{"compound": "TiV₃NiZn", "space_group": "#139", "method": "LDA", "remark": "doubtful: it includes the strain energy of another functional's geometry", "mixing enthalpy with respect to P4/mmm Ti₄NiZn and P4/mmm V₄NiZn [meV per atom]": 46.05}